First-principles data

We ran r2SCAN + T-matrix and Boltzmann transport on interstitial Zn in α-Ga2O3 (defects of charge +2 at 1 × 10²⁰ cm⁻³, no scattering by free electrons or holes) (remark: this method missed its lab check on dopants that give free carriers; the defect's scattering is probably a little low) and found that its lattice thermal conductivity at 300 K (perpendicular to c) is 12.9 W/(m K) and its lattice thermal conductivity at 300 K (along c) is 13.7 W/(m K).
We ran PBEsol (partly with r2SCAN force constants) + T-matrix and Boltzmann transport on Zn on the Si site in 4H-SiC (polytype 4H, site Si_h, q = -1, unpaired electrons: 1, N_def = 1E20 cm^-3, carrier scattering excluded, direction-averaged) (remark: the same calculation in r2SCAN missed its lab check on dopants that give free carriers; the defect's scattering is probably a little low; leaves out scattering by the defect's spin or reorientation; rough, as its electronic state depends on the k-points; sensitive to a small gap between the defect's levels) and found that its lattice thermal conductivity at 300 K (free paths limited by boundaries to 20 nm) is 23.5 W/(m K), its lattice thermal conductivity at 300 K (free paths limited by boundaries to 100 nm) is 47.2 W/(m K) and its lattice thermal conductivity at 300 K (free paths limited by boundaries to 1000 nm) is 80.5 W/(m K).
When a vacancy on O's site in ZnInGaO4 [R3m] (ordered model, (1 Ga + 3 In)-coordinated O site, neutral, 1e20 defects/cm³) is calculated with PBEsol (partly with r2SCAN force constants) + T-matrix and Boltzmann transport (remark: the same calculation in r2SCAN missed its lab check; the real, disordered material conducts heat much less well; a lower structure may have been missed; this charge state may not be the stable one), the lattice thermal conductivity at 300 K (along c) is 12.1 W/(m K).
We ran HSE06 (partly with r2SCAN force constants) + T-matrix and Boltzmann transport on Fe on the In site in cubic In2O3 (S6-symmetric In site, charge +1, 4 unpaired electrons, free-carrier scattering excluded, 1×10²⁰ defects cm⁻³) (remark: the same calculation in r2SCAN missed its lab check on dopants that give free carriers; leaves out scattering by the defect's spin or reorientation; the change in the bonds probably reaches beyond the atoms calculated) and found that its lattice thermal conductivity at 300 K (with only the defect's mass change) is 12.5 W/(m K).
We ran HSE06 (partly with r2SCAN force constants) + T-matrix and Boltzmann transport on Pd on the Al site in wurtzite AlN [P6_3mc] (q = -3, defect density 1×10²⁰ cm⁻³, without phonon-carrier scattering, orientational average) (remark: the same calculation in r2SCAN missed its lab check on dopants that give free carriers; from a small supercell, whose images affect the defect strongly; rough, as an atom is too loosely held to be harmonic) and found that its lattice thermal conductivity at 300 K (with only the defect's mass change) is 148 W/(m K).